| Formula | System | Functional | Remark | Result |
|---|---|---|---|---|
| the reaction CH2CH* → CH2* + CH* on Si-terminated tetragonal MoSi2(112) | - | harmonic transition-state theory on optB88-vdW//rev-vdW-DF2 | the same calculation in rev-vdW-DF2 missed its lab check on barriers; the surface itself rearranges | log10(k_1/s⁻¹), forward step, T = 200 °C 4.0; log10(k_1/s⁻¹), forward step, T = 300 °C 5.3; log10(k_1/s⁻¹), forward step, T = 400 °C 6.2; common logarithm of the rate constant of the back reaction in s⁻¹ per site, at 300 °C and unit coverages 3.6 |
| dissociation of adsorbed NH2 into NH* and H* on Al-terminated RuAl(100) | - | harmonic transition-state theory on r2SCAN+rVV10//rev-vdW-DF2 | the same calculation in rev-vdW-DF2 missed its lab check on barriers | log10(k_1/s⁻¹), forward step, T = 200 °C -1.6; log10(k_1/s⁻¹), forward step, T = 300 °C 0.9; log10(k_1/s⁻¹), forward step, T = 400 °C 2.8; common logarithm of the rate constant of the back reaction in s⁻¹ per site, at 300 °C and unit coverages 6.7 |
| the reaction CNH* → CN* + H* on Co(0001) | - | harmonic transition-state theory on RPBE//rev-vdW-DF2 | - | log10(k_1/s⁻¹), forward step, T = 200 °C 4.5; log10(k_1/s⁻¹), forward step, T = 300 °C 5.9; log10(k_1/s⁻¹), forward step, T = 400 °C 6.9; common logarithm of the rate constant of the back reaction in s⁻¹ per site, at 300 °C and unit coverages 4.7 |
| CH(ad) + O(ad) → C(ad) + OH(ad) on (111)-oriented Mo | - | harmonic transition-state theory on r2SCAN+rVV10//rev-vdW-DF2 | the same calculation in rev-vdW-DF2 missed its lab check on barriers | log10 of the site-normalized forward rate constant in s⁻¹ at unit coverages, 200 °C 4.4; log10 of the site-normalized forward rate constant in s⁻¹ at unit coverages, 300 °C 5.9; log10 of the site-normalized forward rate constant in s⁻¹ at unit coverages, 400 °C 6.9; common logarithm of the rate constant of the back reaction in s⁻¹ per site, at 300 °C and unit coverages 11.2 |
| the reaction Ru(hfac)* + O* → Ru* + CF3C(O)2CHC(CF3)O* on Ru(0001) | hfac: hexafluoroacetylacetonate | harmonic transition-state theory on r2SCAN+rVV10//rev-vdW-DF2 | the same calculation in rev-vdW-DF2 missed its lab check on barriers; the saddle is only one stage's, and another may be higher; a lower path, on which other bonds change too, may exist; the barrier may be far too high, as the path may not begin at the reactant's lowest pose; DFT didn't follow the whole path | log10 of the site-normalized forward rate constant in s⁻¹ at unit coverages, 200 °C -15.9; log10 of the site-normalized forward rate constant in s⁻¹ at unit coverages, 300 °C -10.8; log10 of the site-normalized forward rate constant in s⁻¹ at unit coverages, 400 °C -7.2; common logarithm of the rate constant of the back reaction in s⁻¹ per site, at 300 °C and unit coverages 0.2 |
| reaction Hf(N(CH3)2)2(NH3)* → Hf(N(CH3)2)2(NH2)* + H* on Hf/N-terminated HfN(100) | - | harmonic transition-state theory on optB88-vdW//rev-vdW-DF2 | the same calculation in rev-vdW-DF2 missed its lab check on barriers; the program warned about an electronic state; the barrier may be too low, as DFT didn't follow the whole path | log10(k_1/s⁻¹), forward step, T = 200 °C 8.1; log10(k_1/s⁻¹), forward step, T = 300 °C 8.8; log10(k_1/s⁻¹), forward step, T = 400 °C 9.2; common logarithm of the rate constant of the back reaction in s⁻¹ per site, at 300 °C and unit coverages 0.8 |
| the reaction SiH2Cl2* → SiH2Cl* + Cl* on Si-terminated CoSi2(111) | - | harmonic transition-state theory on r2SCAN+rVV10//rev-vdW-DF2 | the same calculation in rev-vdW-DF2 missed its lab check on barriers | log10(k_1/s⁻¹), forward step, T = 200 °C 3.2; log10(k_1/s⁻¹), forward step, T = 300 °C 4.7; log10(k_1/s⁻¹), forward step, T = 400 °C 5.8; common logarithm of the rate constant of the back reaction in s⁻¹ per site, at 300 °C and unit coverages -3.1; log10 of the reaction probability per incident gas molecule at 300 °C -8.2 |
| the reaction CCHCHCHCC* → CCHCHCHC* + C* on Ir(111) | - | harmonic transition-state theory on r2SCAN+rVV10//rev-vdW-DF2 | the same calculation in rev-vdW-DF2 missed its lab check on barriers | log10(k_1/s⁻¹), forward step, T = 200 °C 3.8; log10(k_1/s⁻¹), forward step, T = 300 °C 5.5; log10(k_1/s⁻¹), forward step, T = 400 °C 6.6; common logarithm of the rate constant of the back reaction in s⁻¹ per site, at 300 °C and unit coverages -1.8 |
| the reaction CH3NCCH2* → CH3N* + CH2C* on Al/Sc-terminated Al3Sc(111) | - | harmonic transition-state theory on r2SCAN+rVV10//rev-vdW-DF2 | the same calculation in rev-vdW-DF2 missed its lab check on barriers | log10(k_1/s⁻¹), forward step, T = 200 °C 2.7; log10(k_1/s⁻¹), forward step, T = 300 °C 4.6; log10(k_1/s⁻¹), forward step, T = 400 °C 5.9; common logarithm of the rate constant of the back reaction in s⁻¹ per site, at 300 °C and unit coverages -1.3; log10 of the reaction probability per incident gas molecule at 300 °C 0.0 |
| reaction W(N(CH3)2)2* → W(CH3NCH2)(N(CH3)2)* + H* on W(110) | - | harmonic transition-state theory on RPBE//rev-vdW-DF2 | - | log10(k_1/s⁻¹), forward step, T = 200 °C 2.9; log10(k_1/s⁻¹), forward step, T = 300 °C 4.7; log10(k_1/s⁻¹), forward step, T = 400 °C 5.9; common logarithm of the rate constant of the back reaction in s⁻¹ per site, at 300 °C and unit coverages -1.0 |
| reaction Al(CH3)(Cp)* → Al(Cp)* + CH3* on Al-terminated γ-TiAl(110) | - | harmonic transition-state theory on RPBE//rev-vdW-DF2 | - | log10(k_1/s⁻¹), forward step, T = 200 °C 12.2; log10(k_1/s⁻¹), forward step, T = 300 °C 12.3; log10(k_1/s⁻¹), forward step, T = 400 °C 12.3; common logarithm of the rate constant of the back reaction in s⁻¹ per site, at 300 °C and unit coverages 9.0 |
| loss of one H atom from adsorbed CH2CCH to the Cu(111) surface, leaving CHCCH* and H* | - | harmonic transition-state theory on r2SCAN+rVV10//rev-vdW-DF2 | the same calculation in rev-vdW-DF2 missed its lab check on barriers | log10(k_1/s⁻¹), forward step, T = 200 °C 0.0; log10(k_1/s⁻¹), forward step, T = 300 °C 2.3; log10(k_1/s⁻¹), forward step, T = 400 °C 3.9; common logarithm of the rate constant of the back reaction in s⁻¹ per site, at 300 °C and unit coverages 5.9 |
| reaction Rh(acac)(CO)2* → Rh(acac)(CO)* + CO* on Rh(111) | acac: acetylacetonate | harmonic transition-state theory on rev-vdW-DF2 | this method missed its lab check on barriers | log10(k_1/s⁻¹), forward step, T = 200 °C 10.6; log10(k_1/s⁻¹), forward step, T = 300 °C 11.0; log10(k_1/s⁻¹), forward step, T = 400 °C 11.3; common logarithm of the rate constant of the back reaction in s⁻¹ per site, at 300 °C and unit coverages 9.7; log10 of the reaction probability per incident gas molecule at 300 °C 0.0 |
| SiBr2(ads) → SiBr(ads) + Br(ads) on TiSi(210) (Si termination, b < c < a setting) | - | harmonic transition-state theory on RPBE//rev-vdW-DF2 | - | log10(k_1/s⁻¹), forward step, T = 200 °C 11.3; log10(k_1/s⁻¹), forward step, T = 300 °C 11.5; log10(k_1/s⁻¹), forward step, T = 400 °C 11.7; common logarithm of the rate constant of the back reaction in s⁻¹ per site, at 300 °C and unit coverages 11.1; log10 of the reaction probability per incident gas molecule at 300 °C 0.0 |
| elementary step SiHF3* → SiF3* + H* at the Ni/Si-terminated (111) surface of NiSi | - | harmonic transition-state theory on r2SCAN+rVV10//rev-vdW-DF2 | the same calculation in rev-vdW-DF2 missed its lab check on barriers | log10(k_1/s⁻¹), forward step, T = 200 °C 8.5; log10(k_1/s⁻¹), forward step, T = 300 °C 9.0; log10(k_1/s⁻¹), forward step, T = 400 °C 9.4; common logarithm of the rate constant of the back reaction in s⁻¹ per site, at 300 °C and unit coverages -1.9; log10 of the reaction probability per incident gas molecule at 300 °C -3.9 |
| decomposition of surface-bound SiBr2CH3 to surface-bound CH3 and SiBr2 on silicon-terminated tetragonal WSi2(112) | - | harmonic transition-state theory on rev-vdW-DF2 | this method missed its lab check on barriers; only an estimate, as no saddle converged | log10(k_1/s⁻¹), forward step, T = 200 °C 2.3; log10(k_1/s⁻¹), forward step, T = 300 °C 4.1; log10(k_1/s⁻¹), forward step, T = 400 °C 5.3; common logarithm of the rate constant of the back reaction in s⁻¹ per site, at 300 °C and unit coverages 1.6 |